DFT results

amorphous indium gallium zinc oxide (In:Ga:Zn = 1:1:2 in atomic ratio) with interstitial hydrogen, mean over sites | HSE06 (relaxed in HSE06) + transition-state theory with r²SCAN prefactors (remark: a learned potential made the glass; not checked against measurements; only 11 of 32 sites gave a value; in r2SCAN it would probably ionise first at some sites; a larger cell would probably lower r2SCAN's barrier at most sites) | log10 hopping rate [s⁻¹], metal-bound H to OH, lowest-Ea hop, charge state -1, 100 °C -2.6 | log10 hopping rate [s⁻¹], metal-bound H to OH, lowest-Ea hop, charge state -1, 250 °C 2.0 | log10 hopping rate [s⁻¹], metal-bound H to OH, lowest-Ea hop, charge state -1, 400 °C 4.5
O vacancy holding one H in amorphous In-Ga oxide (In:Ga = 3:1), mean over sites | HSE06 + transition-state theory with r²SCAN prefactors (remark: a learned potential made the glass; not checked against measurements; in r2SCAN it would probably ionise first at some sites) | log10 hopping rate [s⁻¹], metal-bound H to OH, lowest-Ea hop, charge state +1, 100 °C -1.8 | log10 hopping rate [s⁻¹], metal-bound H to OH, lowest-Ea hop, charge state +1, 250 °C 2.5 | log10 hopping rate [s⁻¹], metal-bound H to OH, lowest-Ea hop, charge state +1, 400 °C 4.9
O vacancy holding two H in amorphous Ga-Zn oxide (Ga:Zn = 5:1), mean over sites | DD-PBE0 + transition-state theory with r²SCAN prefactors (remark: a learned potential made the glass; not checked against measurements) | log10 rate constant (s⁻¹) for the lowest-barrier conversion of two metal-bound H into one metal-bound H and a hydroxyl, q = 0, T = 100 °C -6.3 | log10 rate constant (s⁻¹) for the lowest-barrier conversion of two metal-bound H into one metal-bound H and a hydroxyl, q = 0, T = 250 °C -0.7 | log10 rate constant (s⁻¹) for the lowest-barrier conversion of two metal-bound H into one metal-bound H and a hydroxyl, q = 0, T = 400 °C 2.4
interstitial H2 in a-InGaZnO with In:Ga:Zn = 3:2:1, mean over sites beside voids | DD-PBE0 + transition-state theory with r²SCAN prefactors (remark: a learned potential made the glass; not checked against measurements) | log10 of the hop frequency (s⁻¹) of H2 over its lowest migration barrier at 100 °C, q = 0 -3.2 | log10 of the hop frequency (s⁻¹) of H2 over its lowest migration barrier at 250 °C, q = 0 1.2 | log10 of the hop frequency (s⁻¹) of H2 over its lowest migration barrier at 400 °C, q = 0 3.7
V_O filled by two H in amorphous In-Ga-Zn-O, In:Ga:Zn = 1:2:1, mean over sites | HSE06 + transition-state theory with r²SCAN prefactors (remark: a learned potential made the glass; not checked against measurements; a larger cell would probably lower r2SCAN's barrier at some sites) | log10(Γ/s⁻¹) of the minimum-barrier 2 H(metal) → H2 transition, q = 0, T = 100 °C -3.4 | log10(Γ/s⁻¹) of the minimum-barrier 2 H(metal) → H2 transition, q = 0, T = 250 °C 1.3 | log10(Γ/s⁻¹) of the minimum-barrier 2 H(metal) → H2 transition, q = 0, T = 400 °C 3.9
amorphous indium gallium zinc oxide (In:Ga:Zn = 1:3:6 in atomic ratio) with interstitial hydrogen, mean over sites | r²SCAN + transition-state theory (remark: a learned potential made the glass; not checked against measurements; in r2SCAN it would probably ionise first at some sites) | log₁₀ Γ (Γ in s⁻¹), minimum-barrier H hop between metal sites, charge -1, T = 100 °C 3.3 | log₁₀ Γ (Γ in s⁻¹), minimum-barrier H hop between metal sites, charge -1, T = 250 °C 6.1 | log₁₀ Γ (Γ in s⁻¹), minimum-barrier H hop between metal sites, charge -1, T = 400 °C 7.6
V_OH defect (one H inside an O vacancy) in a-In-Ga-Zn-O with In:Ga:Zn = 1:1:4, mean over sites | HISS + transition-state theory with r²SCAN prefactors (remark: a learned potential made the glass; not checked against measurements; in r2SCAN it would probably ionise first at some sites) | log10 hopping rate [s⁻¹], metal-bound H to OH, lowest-Ea hop, charge state +1, 100 °C -7.5 | log10 hopping rate [s⁻¹], metal-bound H to OH, lowest-Ea hop, charge state +1, 250 °C -1.6 | log10 hopping rate [s⁻¹], metal-bound H to OH, lowest-Ea hop, charge state +1, 400 °C 1.7
an O vacancy holding two H in amorphous In-Ga-Zn oxide (In:Ga:Zn = 2:3:1), mean over sites | DD-PBE0 + transition-state theory with r²SCAN prefactors (remark: a learned potential made the glass; not checked against measurements) | log10 rate constant (s⁻¹) for the lowest-barrier conversion of two metal-bound H into one metal-bound H and a hydroxyl, q = 0, T = 100 °C -5.5 | log10 rate constant (s⁻¹) for the lowest-barrier conversion of two metal-bound H into one metal-bound H and a hydroxyl, q = 0, T = 250 °C -0.2 | log10 rate constant (s⁻¹) for the lowest-barrier conversion of two metal-bound H into one metal-bound H and a hydroxyl, q = 0, T = 400 °C 2.8